DFT results

We ran RPBE on rescaled r2SCAN geometries on B$_\text{i}$ in hexagonal tantalum mononitride in P$\bar{6}$2m, No. 189 (another low site, B takes a site of N and pushes that atom out, B next to 5 Ta and 1 N, host N displaced off the lattice sites, 0.06 Å from the nearest ideal N site) (remark: not checked against measurements) and found that its energy relative to r2SCAN's most stable site (B next to 1 N, host N displaced off the lattice sites), without zero-point energy is 0.04 eV.
We ran RPBE on rescaled r2SCAN geometries on P$_\text{i}$ in cubic trinickel silicide in Pm$\bar{3}$m, No. 221 (another low site, P next to 8 Ni and 2 Si, host Ni displaced off the lattice sites, 1.01 Å from the nearest ideal Ni site) (remark: not checked against measurements; the small cell strains the interstitial, raising its energy) and found that its E − E$_{ref}$ (no ZPE, ref. = most stable site in r2SCAN, with P adjacent to 6 Ni + 2 Si) is 0.09 eV.